| Crystal | Symmetry | System | Theory | Result | experiment |
|---|---|---|---|---|---|
| monoclinic Zn2GeSiAs4 | #5 | - | r2SCAN+rVV10 | density 5.07 g/cm³; cohesive energy 3.30 eV/atom | - |
| hexagonal NaAgBi | #194 | - | r²SCAN | density 7.75 g/cm³; energy above competing phases 85 meV/atom; cohesive energy 2.25 eV/atom; states at Fermi level 0.35 per eV per atom | - |
| triclinic TlAl2AsSe6 | #1 | - | r2SCAN+rVV10 | density 5.01 g/cm³; energy above competing phases 45 meV/atom; cohesive energy 3.50 eV/atom | - |
| NiAs-type titanium monoselenide | - | spin-unpolarized | r²SCAN | density 5.98 g/cm³; cohesive energy 4.61 eV/atom; states at Fermi level 0.487 per eV per atom | - |
| tetragonal LaTcRuSi2 | #119 | - | r²SCAN | density 7.18 g/cm³; energy above competing phases 4 meV/atom; states at Fermi level 0.51 per eV per atom | - |
| rhombohedral Pt2CuB | #160 | - | r²SCAN | density 15.14 g/cm³; energy above competing phases 110 meV/atom; states at Fermi level 0.48 per eV per atom | - |
| hexagonal sodium tricyanomethanide (NaC4N3) | #182 | - | r²SCAN | density 1.56 g/cm³; energy above competing phases 353 meV/atom; cohesive energy 5.57 eV/atom | - |
| BaTeO3 | R3m | - | GGA-PBE | density 5.40 g/cm³; energy above competing phases 90 meV/atom; cohesive energy 4.57 eV/atom | - |
| triclinic (HF)3(NF3) | #1 | - | r2SCAN+D3 | density 1.75 g/cm³ | - |
| orthorhombic CsKSe3 | #36 | - | r2SCAN+rVV10 | density 4.06 g/cm³; energy above competing phases 3 meV/atom; cohesive energy 2.94 eV/atom | - |
| orthorhombic Cs2Cu2GeS4 | #21 | - | rev-vdW-DF2 | density 4.17 g/cm³; energy above competing phases 47 meV/atom | - |
| TbTaO4 | P2/c | - | r²SCAN | density 9.05 g/cm³; energy above competing phases -70 meV/atom | - |
| hexagonal KNi3Sn5 | #191 | - | r²SCAN | density 6.20 g/cm³; energy above competing phases 38 meV/atom; cohesive energy 3.64 eV/atom; states at Fermi level 0.61 per eV per atom | - |
| hexagonal CaTlGa | #186 | - | GGA-PBE | density 6.79 g/cm³; energy above competing phases 52 meV/atom; cohesive energy 2.54 eV/atom; states at Fermi level 0.22 per eV per atom | - |
| rock-salt cesium chloride | #225 | - | r2SCAN+rVV10 | density 3.37 g/cm³; energy above competing phases 39 meV/atom; cohesive energy 3.35 eV/atom | density 3.23 g/cm³ (halite type, high-temperature phase); CsCl (Pm-3m): cohesive energy 648 kJ/mol (heats of formation) |
| CAs2O5 | P212121 | - | r2SCAN+rVV10 | density 3.15 g/cm³; cohesive energy 4.80 eV/atom | - |
| rock-salt indium antimonide | - | - | r2SCAN+rVV10 | density 7.08 g/cm³; energy above competing phases 146 meV/atom; cohesive energy 2.78 eV/atom; states at Fermi level 0.59 per eV per atom | InSb (F-43m): density 5.775 g/cm³ (298 K); InSb (zincblende, F-43m): cohesive energy 538 kJ/mol (heat of atomization at 298 K, from thermochemical data) |
| orthorhombic PaO2(IO3) | #31 | - | r²SCAN | density 5.92 g/cm³; energy above competing phases 27 meV/atom; cohesive energy 5.14 eV/atom | - |
| orthorhombic silver tantalate (AgTaO3) | #47 | - | r²SCAN | density 6.98 g/cm³; cohesive energy 6.00 eV/atom | AgTaO3 (perovskite type): density 9.244 g/cm³ (X-ray cell volume) |
| MgAuScS3 | P3m1 | - | r²SCAN | density 4.36 g/cm³; energy above competing phases 41 meV/atom; cohesive energy 4.47 eV/atom | - |
| tetragonal zirconium nitride chloride (ZrNCl) | #129 | - | r2SCAN+D4 | density 4.53 g/cm³; energy above competing phases 201 meV/atom | - |
| TlCuTe2 | I-42d | - | r2SCAN+rVV10 | density 7.04 g/cm³; energy above competing phases 44 meV/atom; cohesive energy 3.01 eV/atom; states at Fermi level 0.05 per eV per atom | - |
| tetragonal TiWTc2 | #139 | - | r²SCAN | density 11.90 g/cm³; energy above competing phases 9 meV/atom; cohesive energy 6.74 eV/atom; states at Fermi level 0.24 per eV per atom | - |
| trigonal LiLa3I4 | #156 | - | r2SCAN+rVV10 | density 6.20 g/cm³; cohesive energy 3.78 eV/atom | - |
| orthorhombic BaSbS2I | #63 | - | r²SCAN | density 4.59 g/cm³; energy above competing phases 30 meV/atom; cohesive energy 3.64 eV/atom | - |
| tetragonal Li6ZnO4 | #137 | - | r2SCAN+rVV10 | density 2.94 g/cm³; energy above competing phases -9 meV/atom; cohesive energy 4.04 eV/atom | - |
| rhombohedral Ta2CN | #166 | - | r²SCAN | density 14.68 g/cm³; energy above competing phases 121 meV/atom; cohesive energy 7.98 eV/atom; states at Fermi level 0.25 per eV per atom | - |
| CsCu4Se3 | P4/mmm | - | r2SCAN+rVV10 | density 6.30 g/cm³; energy above competing phases 20 meV/atom; cohesive energy 3.64 eV/atom; states at Fermi level 0.42 per eV per atom | - |
| hexagonal Li2MoAgB4 | #187 | - | r2SCAN+rVV10 | density 5.12 g/cm³; cohesive energy 5.00 eV/atom; states at Fermi level 0.238 per eV per atom | - |
| rhombohedral LiPt2Cd5 | #166 | - | r²SCAN | density 11.16 g/cm³; cohesive energy 2.63 eV/atom; states at Fermi level 0.284 per eV per atom | - |
| Li6TeO6 | R-3 | - | r2SCAN+rVV10 | density 3.58 g/cm³; energy above competing phases -30 meV/atom; cohesive energy 4.25 eV/atom | - |
| Lu3CuSiS7 | P63 | - | r²SCAN | density 6.01 g/cm³; energy above competing phases 22 meV/atom; cohesive energy 5.18 eV/atom | - |